Simulation summary

formula	space group	functional	longitudinal sound velocity v_l (polycrystalline) [km/s]	shear sound speed (polycrystalline) [km/s]	Debye temperature derived from elastic moduli [K]
monoclinic La2Pd4PtAu3Ag2	Pm	PBEsol	4.029	1.985	250.5
cubic K2SrOsO6	Fm-3m	MACE-MPA-0 (machine-learned potential)	4.907	2.448	321.9
orthorhombic ordered AlP0.6As0.4	Imm2	PBEsol	6.875	3.840	458.4
cubic IrCu3	Pm-3m	SevenNet-0 (machine-learned potential)	4.644	2.213	318.9
Ti4Pd3PtGe4	P-43m	PBEsol	5.330	2.659	345.1
cubic LiNbOsSi	F-43m	LDA	5.979	3.184	444.3
cubic V6InSb	Pm-3	PET-OMat-S (machine-learned potential)	4.974	1.923	261.9
cubic Y3InO	Pm-3m	MACE-MPA-0 (machine-learned potential)	4.746	2.808	328.3